PET-OMAD-S (machine-learned potential) run on La2InSi2 (C2/m) (remark: without LO-TO splitting) finished: highest zone-center phonon = 411 cm⁻¹
DFT (r2SCAN) run on Hf4AlC3 (P63/mmc), +0.5% biaxial strain in the (11-20) plane finished: volume = 14.6 Å³ per atom
DFT (r2SCAN) run on ScPt2Cu (P4/mmm), at the lattice parameters of ScPt2Hg finished: reflectance at 589 nm = 62.89 %, refractive index at 589 nm = 3.409, extinction coefficient at 589 nm = 4.160, refractive index at 193 nm = 1.089, extinction coefficient at 193 nm = 1.878
SevenNet-0 (machine-learned potential) run on MoRuCo2 (I4/mmm) (remark: doubtful: it relaxed to a cell whose proportions differ from the given one's by over 8%) finished: volume = 12.6 Å³ per atom
mBEEF run on Sn4Pb2STe5 (P3m1), [11-20] axis strained uniaxially by +1.5% finished: energy relative to the unstrained cell = -4.014 meV/atom, uniaxial stress, positive in tension = 0.672 GPa
PBE+U run on KCu3V4O12 (R-3) finished: largest spin moment on one atom = 0.920 μB
SCAN run on Cs6TaNbTe8 (P-43m) finished: formation energy = -0.93 eV per atom
hybrid DFT (HSE06) run on Ti4Mn2Rh4Au2Al3Ga (Fmm2), [010] axis strained uniaxially by -3% finished: density of states within about 0.4 eV of the Fermi level = 0.270 states/eV per atom
hybrid DFT (HSE06) run on InScZnO4 (R3m), +2% biaxial strain in the (0001) plane finished: theoretical band gap = 3.31 eV
DFT-PBEsol run on Ir8Ni3 (C2/m), external pressure of 2.5 GPa finished: volume = 13.1 Å³ per atom
DFT (r2SCAN) run on LaCu2BiO2Se2 (Cmm2) finished: hole mass (harmonic mean over directions) = 1.375 m_e, median energy of the optical transitions = 4.871 eV
AM05 run on V4Pd (Fmmm), at 12 GPa finished: volume = 12.6 Å³ per atom
r2SCAN+D3(BJ) run on C6H12AgN2O8 (P-1) finished: density = 2.201 g/cm³, mean distance to the nearest neighbour = 1.156 Å, lattice constant a = 4.664 Å, lattice constant b = 6.431 Å, lattice constant c = 9.096 Å, mean distance from the Ag site to its 4 nearest neighbours = 2.198 Å
DFT (r2SCAN) run on Cs4Mg2Cd2Sb3As (Fmm2) finished: volume = 35.6 Å³ per atom
M11 run on YCuSn2S4 (P2/m) finished: theoretical band gap = 4.96 eV
MS1 run on TiV2Ta3Ge3 (Amm2) finished: density of states within about 0.2 eV of the Fermi level = 0.558 states/eV per atom, spin polarisation near the Fermi level = 42.19 %, largest spin moment on one atom = 1.289 μB